Calculated properties

Within r2SCAN, MgSiPAs [I2₁2₁2₁] is found to have a lowest optical phonon at the zone centre (negative if imaginary) of 103.7 cm⁻¹, a mean lattice thermal conductivity at 300 K of 17.62 W/(m K) and a mean lattice thermal conductivity at 300 K with a single isotope of each element of 17.88 W/(m K).
CaGa2O4 [Fd-3m] was studied in PET-OMAD-S (machine-learned potential), where its lowest optical phonon at the zone centre (negative if imaginary) equals 138.8 cm⁻¹, its mean lattice thermal conductivity at 300 K equals 7.154 W/(m K) and its mean lattice thermal conductivity at 300 K with a single isotope of each element equals 7.185 W/(m K).
Within r2SCAN, Al₂In₃AsSb₄ [R3m] (ε_biax = +2% in the (101̄0) plane) is found to have a lowest optical phonon at the zone centre (negative if imaginary) of 29.54 cm⁻¹.
ReK₂RbO₄ [I4̄] (biaxially strained by +1.6% in the (001) plane, cell otherwise fixed) was studied in PBEsol, where its lowest optical phonon at the zone centre (negative if imaginary) equals 72.69 cm⁻¹.
Al₃Ga₄N₃Sb₄ [R3m] was studied in PBEsol, where its lowest optical phonon at the zone centre (negative if imaginary) equals 19.46 cm⁻¹.
Within rev-vdW-DF2, ZnAu₂GeTe₄ [I4̄2m] is found to have a lowest optical phonon at the zone centre (negative if imaginary) of -38.39 cm⁻¹.
Within PBEsol, CdAlSbSe [R3m] is found to have a lowest optical phonon at the zone centre (negative if imaginary) of 41.18 cm⁻¹.
K₂RbCsI₄ [P2/m] (at a pressure of 1 GPa) was studied in PBEsol, where its lowest optical phonon at the zone centre (negative if imaginary) equals 20.47 cm⁻¹, its mean electronic relative permittivity equals 3.056 and its long-wavelength refractive index (mean over directions) equals 1.748.
Ag₂Ca [Imma] was studied in HISS, where its lowest optical phonon at the zone centre (negative if imaginary) equals 54.39 cm⁻¹.
PdTe2 [P-3m1] (+2% uniaxial strain along [11-20]) was studied in SevenNet-l3i5 (machine-learned potential), where its lowest optical phonon at the zone centre (negative if imaginary) equals 69.93 cm⁻¹.
4H-Au [P63/mmc] was studied in EAM (force field), where its lowest optical phonon at the zone centre (negative if imaginary) equals 37.24 cm⁻¹.
Pd₄Se₃S₅ [P3m1] was studied in r2SCAN+D3(BJ), where its lowest optical phonon at the zone centre (negative if imaginary) equals 116.2 cm⁻¹.
Within HSE06, AlZnRhIr [F4̄3m] (ε_biax = -1.6% in the (110) plane) is found to have a lowest optical phonon at the zone centre (negative if imaginary) of 187.5 cm⁻¹.
Within PET-MAD-S 1.6 (machine-learned potential), PbSi₅C₄Ge₂ [P3m1] is found to have a lowest optical phonon at the zone centre (negative if imaginary) of 36.88 cm⁻¹.
CdSrBaSb₂ [Cmc2₁] was studied in MACE-MPA-0 (machine-learned potential), where its lowest optical phonon at the zone centre (negative if imaginary) equals 45.36 cm⁻¹.
Cd2ZnSeTe2 [I-4m2] (+3.6% shear strain between [001] and [100]) was studied in rev-vdW-DF2, where its lowest optical phonon at the zone centre (negative if imaginary) equals -62.22 cm⁻¹.
Within r2SCAN, Sb₃Ga₂PAs₄ [Imm2] is found to have a lowest optical phonon at the zone centre (negative if imaginary) of -36.68 cm⁻¹.
Ga₅P₂As₃ [I4̄m2] was studied in r2SCAN (remark: doubtful), where its lowest optical phonon at the zone centre (negative if imaginary) equals 67.05 cm⁻¹.
HgLi₂SiSe₄ [I4̄] was studied in r2SCAN, where its lowest optical phonon at the zone centre (negative if imaginary) equals 43.12 cm⁻¹.
Within LDA, palladium selenite [P2₁/m] is found to have a lowest optical phonon at the zone centre (negative if imaginary) of 99.35 cm⁻¹.
wurtzite magnesium telluride (-1% uniaxial deformation along [112̄0]) was studied in PET-MAD-S 1.6 (machine-learned potential), where its lowest optical phonon at the zone centre (negative if imaginary) equals 37.12 cm⁻¹.
Within PBEsol, WNbTa₄ [C2/m] (ε_biax = +1.6% in the (010) plane) is found to have a lowest optical phonon at the zone centre (negative if imaginary) of 106.8 cm⁻¹.
Within PBEsol, CuNb₃ [Cmmm] is found to have a lowest optical phonon at the zone centre (negative if imaginary) of 89.47 cm⁻¹, an electron-phonon coupling constant λ of 0.608 and an electrons' mean free path at 300 K of 4.962 nm.
Within PET-OMat-S (machine-learned potential), Sr₂BaS₃ [Immm] is found to have a lowest optical phonon at the zone centre (negative if imaginary) of -90.65 cm⁻¹.
Within PBEsol, lead hafnate [R3m] is found to have a lowest optical phonon at the zone centre (negative if imaginary) of 71.97 cm⁻¹.
Within PBEsol, Ga2Se2Te [I41md] (-2% uniaxial strain along [001]) is found to have a lowest optical phonon at the zone centre (negative if imaginary) of 39.15 cm⁻¹, a mean lattice thermal conductivity at 300 K of 1.691 W/(m K), a lattice thermal conductivity across the c axis at 300 K of 1.750 W/(m K), a lattice thermal conductivity along the c axis at 300 K of 1.574 W/(m K) and a mean lattice thermal conductivity at 300 K with a single isotope of each element of 1.709 W/(m K).
CuAuY₂ [P4/mmm] was studied in PET-MAD-S 1.6 (machine-learned potential), where its lowest optical phonon at the zone centre (negative if imaginary) equals 38.96 cm⁻¹.
Within r2SCAN, CaLaPdZn2 [Imm2] (+2.4% biaxial strain in the (100) plane, other dimensions held) is found to have a lowest optical phonon at the zone centre (negative if imaginary) of 71.73 cm⁻¹.
Within HSE06, Ag2GeS3 [Cc] (+1% biaxial strain in the (010) plane, other dimensions held) is found to have a lowest optical phonon at the zone centre (negative if imaginary) of 26.77 cm⁻¹.
Within PET-MAD-S 1.6 (machine-learned potential), Cu₄ZrLi [F4̄3m] (shear strain of +1.5% between the [110] and [001] directions) is found to have a lowest optical phonon at the zone centre (negative if imaginary) of 119.7 cm⁻¹.
Within r2SCAN, TlIn₂RbSe₄ [P6̄m2] (ε_biax = -1% in the (101̄0) plane) is found to have a lowest optical phonon at the zone centre (negative if imaginary) of 34.24 cm⁻¹, a mean electronic relative permittivity of 7.756 and a long-wavelength refractive index (mean over directions) of 2.785.
Ga7AlN8 [P3m1] was studied in r2SCAN, where its lowest optical phonon at the zone centre (negative if imaginary) equals 62.71 cm⁻¹, its mean lattice thermal conductivity at 300 K equals 152.8 W/(m K), its lattice thermal conductivity across the c axis at 300 K equals 177.7 W/(m K), its lattice thermal conductivity along the c axis at 300 K equals 103.1 W/(m K) and its mean lattice thermal conductivity at 300 K with a single isotope of each element equals 176.6 W/(m K).